ZnBeS$_2$ (Cm) (at 300 K) was studied in r2SCAN meta-GGA, where its κ$_L$,a equals 17 W/(m K), its κ$_L$ along b equals 24 W/(m K) and its lattice thermal conductivity along [001] equals 17 W/(m K).
CuPdP$_2$O$_7$ (C2/c) (at 300 K) was studied in r2SCAN meta-GGA, where its median MFP of heat-carrying phonons equals 41 nm, its median speed of heat-carrying phonons equals 2.9 km/s and its median τ$_{ph}$ (heat carriers) equals 13 ps.
Within r2SCAN + SOC, CB electrons in K$_2$PdF$_6$ (P-3m1) is found to have a thermopower at room temperature for a doping level of 1e+18 cm⁻³ of -793 uV/K, a thermopower at room temperature for a doping level of 1e+19 cm⁻³ of -594 uV/K, a thermopower at room temperature for a doping level of 1e+20 cm⁻³ of -396 uV/K and a thermopower at room temperature for a doping level of 1e+21 cm⁻³ of -197 uV/K.
La$_3$MoO$_7$ (P2$_1$2$_1$2$_1$) was studied in r2SCAN+U, where its one-dimensional rms displacement of La atoms at 0 K equals 0.033 Å, its one-dimensional rms displacement of Mo atoms at 0 K equals 0.032 Å and its one-dimensional rms displacement of O atoms at 0 K equals 0.060 Å.
Within r2SCAN meta-GGA, CoCr$_2$Se$_4$ (C2/m) (at 300 K) is found to have a cutoff frequency for 50% of the phonon heat transport in 100 nm grains of 70 1/cm and a cutoff frequency for 90% of the phonon heat transport in 100 nm grains of 151 1/cm.
Within r2SCAN meta-GGA, ScTe (P63/mmc) (at 600 K) is found to have a 50% thermal conductivity accumulation frequency of 52 1/cm and a 90% thermal conductivity accumulation frequency of 102 1/cm.
IrSb$_3$S$_6$ (P2$_1$/m) (at 300 K) was studied in r2SCAN+rVV10, where its median speed of the phonons responsible for heat conduction along the easiest heat-flow direction equals 1.7 km/s and its median heat-carrier lifetime in the most thermally conductive direction equals 6.9 ps.
Within r2SCAN meta-GGA, CuTi$_2$O$_5$ (C2/c) is found to have a mean phonon frequency ⟨ω⟩ for Cu atoms of 193 1/cm, a mean phonon frequency ⟨ω⟩ for Ti atoms of 310 1/cm and a mean phonon frequency ⟨ω⟩ for O atoms of 431 1/cm.